ordered TiGa₀.₂Al₀.₈ (P4/mmm) by r²SCAN => Drude plasma frequency 4.9 eV, root-mean-square Fermi velocity 0.44 ×10⁶ m/s, DOS at EF summed over both spin channels 0.75 per eV per atom, electron-phonon coupling strength 0.38, transport electron-phonon coupling constant 0.41, phonon energy at which the cumulative transport electron-phonon coupling reaches half its total 22 meV
SmB₂C₂ (P4/mbm) by r²SCAN => Drude plasma frequency 5.2 eV, root-mean-square Fermi velocity 0.78 ×10⁶ m/s, ħω_ln 36 meV, α²F(ω)/ω-weighted RMS phonon energy 55 meV, Eliashberg function moment 2∫ω α²F(ω) dω 1400 meV², phonon energy at which the cumulative electron-phonon coupling λ(ω) reaches half its total 35 meV
YRh₄Ge₂ (Pnma) by PBEsol => Drude plasma frequency 2.0 eV, root-mean-square Fermi velocity 0.24 ×10⁶ m/s, ħω_ln 13 meV, α²F(ω)/ω-weighted RMS phonon energy 16 meV, Eliashberg function moment 2∫ω α²F(ω) dω 72 meV², phonon energy at which the cumulative electron-phonon coupling λ(ω) reaches half its total 13 meV
La₃Sn₇ (Cmmm) by r²SCAN => Drude plasma frequency 3.5 eV, root-mean-square Fermi velocity 0.55 ×10⁶ m/s, DOS at EF summed over both spin channels 0.44 per eV per atom, electron-phonon coupling strength 0.97, transport electron-phonon coupling constant 1.00, phonon energy at which the cumulative transport electron-phonon coupling reaches half its total 4.5 meV
A15 W₃Si (Pm3̄n) by PBEsol with spin–orbit coupling => Drude plasma frequency 5.7 eV, root-mean-square Fermi velocity 0.67 ×10⁶ m/s, DOS at EF summed over both spin channels 0.40 per eV per atom, electron-phonon coupling strength 0.46, transport electron-phonon coupling constant 0.46, phonon energy at which the cumulative transport electron-phonon coupling reaches half its total 16 meV
ScAu2 (I4/mmm) by PBEsol with spin–orbit coupling => plasma frequency along the a axis 4.7 eV, plasma frequency ωp along c 3.7 eV
Zr₂N (I4₁/amd) by r²SCAN => Drude plasma frequency 3.3 eV, root-mean-square Fermi velocity 0.38 ×10⁶ m/s, ħω_ln 22 meV, α²F(ω)/ω-weighted RMS phonon energy 32 meV, Eliashberg function moment 2∫ω α²F(ω) dω 490 meV², phonon energy at which the cumulative electron-phonon coupling λ(ω) reaches half its total 20 meV
YMn6Sn6 (P6/mmm) by PBEsol => majority-spin plasma energy 2.1 eV, majority-spin electronic density of states N_↑(EF) 0.11 per eV per atom, electron-phonon coupling strength in the majority-spin channel 0.088, transport EPC parameter in the majority spin channel 0.10, plasma frequency of the minority-spin carriers 1.7 eV, minority-spin density of states at the Fermi level 0.24 per eV per atom
Sc₂Ga₂Te (R3̄m) by r²SCAN => Drude plasma frequency 2.4 eV, root-mean-square Fermi velocity 0.54 ×10⁶ m/s, ħω_ln 19 meV, α²F(ω)/ω-weighted RMS phonon energy 22 meV, Eliashberg function moment 2∫ω α²F(ω) dω 51 meV², phonon energy at which the cumulative electron-phonon coupling λ(ω) reaches half its total 23 meV
Y₃Ir₂AuIn₃ (P6̄2m) by r²SCAN => plasma frequency along the a axis 3.2 eV, plasma frequency ωp along c 5.3 eV
Zr6CoAs2 (P-62m) by r²SCAN => plasma frequency along the a axis 2.1 eV, plasma frequency ωp along c 4.8 eV
La2MgCu2 (P4/mbm) by r²SCAN => plasma frequency along the a axis 3.4 eV, plasma frequency ωp along c 3.4 eV